crystal	space group	case	functional	remark	result
CuAl2O4	I41/amd	Fe substituting for Al, 1 in 8	r²SCAN	-	N(E) within ~0.4 eV of E$_F$ 0.341 states/eV per atom; spin polarisation in the vicinity of the Fermi level -91.56 %; M$_{tot}$ per cell 5 μ_B; highest spin moment of any atom 1.759 μ_B
LiCa$_5$Zn$_5$Sn	Imm2	-	rVV10	-	N(E) within ~0.4 eV of E$_F$ 0.556 states/eV per atom
KCO$_2$H(100) slab	Cmcm	11.7 Å thick layer	BLYP	-	ionization energy 6.65 eV
copper(II) bromide	C2/m	-	rev-vdW-DF2	-	calculated bandgap 0.00 eV
TiMnO4	Cccm	neutral H interstitial, 36-atom cell	PBEsol	-	M$_{tot}$ per cell 18.92 μ_B; highest spin moment of any atom 2.759 μ_B
InGaAl₆Sb₈	Cm, No. 8	-	PET-OMAD-S (machine-learned potential)	-	longitudinal wave velocity of the polycrystalline aggregate 4.288 km s⁻¹; v$_t$ (polycrystal) 2.355 km s⁻¹; Θ$_D$ (elastic) 252.5 K
Ca$_2$MgCu$_4$Si$_3$	P$\bar{4}$m2	point defect Bi$_{\mathrm{Si}}$ (4-fold site), 1-in-12 replacement	HSE06	-	substitution energy -0.22 eV
TiRu$_2$Ni$_2$Al$_3$	Amm2	-	HSE06	-	heat of formation -0.84 eV/atom
TaIrNiZn(100) slab	I$\bar{4}$m2	3.9 Å thick layer	PET-OMat-S (machine-learned potential)	-	surface energy per unit area 2.07 J/m^2
Ag$_2$AlGaSe$_4$	Pc	-	LDA	doubtful: it includes the strain energy of another functional's geometry	enthalpy of mixing ΔH$_{mix}$ from the Pna21 end members AgAlSe$_2$ and AgGaSe$_2$ 1.433 meV/atom
AgP$_2$BiS$_6$	P$\bar{1}$	point defect Se$_{\mathrm{S}}$ (site 2 of 6), 1-in-24 replacement	optB86b-vdW	doubtful: it includes the strain energy of another functional's geometry	substitution energy 0.42 eV
Ga$_4$Se$_3$S	Cm	-	HSE06@PBE	-	calculated lowest direct band-gap energy E$_{dir}$ 1.893 eV
Na$_2$ScSbSe$_3$S	Pm	-	PET-OMat-S+D3(BJ) (machine-learned potential)	-	v$_t$ (polycrystal) 2.585 km s⁻¹; Θ$_D$ (elastic) 300.2 K
arsenic trioxide	-	point defect Ge$_{\mathrm{As}}$ (site 2 of 2) in a sheet, 1-in-8 replacement	r²SCAN+D3(BJ)	-	substitution energy 0.49 eV
Ca$_3$Ni$_2$Zn$_2$Sb$_4$	P$\bar{3}$m1	point defect Hg$_{\mathrm{Zn}}$, 1-in-6 replacement	r²SCAN	-	N(E) within ~0.4 eV of E$_F$ 0.523 states/eV per atom
W$_2$Mo$_2$CrC$_5$	Amm2	point defect O$_{\mathrm{C}}$ (site 4 of 5), 1-in-25 replacement	HSE03	-	N(E) within ~0.4 eV of E$_F$ 0.141 states/eV per atom
Ca$_2$Pd$_6$Sb$_3$	P$\bar{6}$2m	-	OFR2	doubtful: it includes the strain energy of another functional's geometry	heat of formation -0.63 eV/atom
orthorhombic CaVO$_3$	-	point defect Na$_{\mathrm{V}}$, 1-in-8 replacement	OFR2	doubtful: it includes the strain energy of another functional's geometry	substitution energy 2.95 eV
MgCaO$_2$	Pmmn	-	PET-OMAD-S+D3(BJ) (machine-learned potential)	-	G$_H$ 99.71 GPa; polycrystalline Young's modulus (Hill) 241.0 GPa; ν$_H$ 0.208; longitudinal wave velocity of the polycrystalline aggregate 8.685 km s⁻¹; v$_t$ (polycrystal) 5.272 km s⁻¹; Θ$_D$ (elastic) 776.3 K
Hf$_3$Cu	P4/mmm	-	PBEsol	-	heat of formation -0.09 eV/atom
Hg$_3$Zn$_5$S$_3$Se$_5$	P3m1	point defect V$_{\mathrm{S}}$ (q = 0) (site 3 of 3), relative to the pure elements, supercell of 48 atoms	r²SCAN	-	defect formation energy 1.77 eV
Au$_2$CuSn	R3m	point defect Pd$_{\mathrm{Au}}$ (10-fold site), 1-in-16 replacement	SOGGA	doubtful: it includes the strain energy of another functional's geometry	substitution energy -0.50 eV
Pd$_5$Ag$_4$	I4/mmm	-	r²SCAN	-	a 8.496 Å; c-axis length 3.954 Å
PtCu$_2$Ni$_4$	P$\bar{1}$	-	r²SCAN	-	net magnetization 0.41 μ_B/atom
La$_2$PtAuZn$_4$	Amm2	point defect Ni$_{\mathrm{Pt}}$, 1-in-4 replacement	SevenNet-0 (machine-learned potential)	-	substitution energy 1.40 eV
In7GaPAs7	P1	neutral Ga-on-As antisite (site 4 of 7), 32-atom cell	HSE06	-	calculated occupied-unoccupied gap 0.000 eV
MgAuZn$_2$(100) slab	I4/mmm	4.0 Å thick layer	vdW-DF2	doubtful	electron work function 3.28 eV
CaLaAuSn	F$\bar{4}$3m	point defect Au$_{\mathrm{La}}$ (q = 0), 32-site supercell	r²SCAN	-	mean radial shift ⟨Δr⟩ of the defect's first neighbours (negative if inward) -0.276 Å; maximum displacement of a host atom from its unrelaxed position 0.339 Å
Ta$_3$TiRu$_4$Ni$_4$Pt$_4$	Immm	-	MACE-MPA-0 (machine-learned potential)	-	heat of formation -0.51 eV/atom
Zr$_3$Au$_2$In(101) slab	P4/mmm	12.0 Å thick layer	HSE06	-	electron work function 3.83 eV
MoSi2-type Ti$_2$Pd	I4/mmm	point defect Nb$_{\mathrm{Ti}}$, 1-in-18 replacement	SOGGA	-	N(E) within ~0.4 eV of E$_F$ 0.807 states/eV per atom
ZrTe2	R-3m	sheet, 4 layers	r²SCAN+D3(BJ)	-	mean distance to the closest neighbouring atom 2.904 Å; thickness between the outermost atoms 24.48 Å; average layer spacing d$_{avg}$ 6.977 Å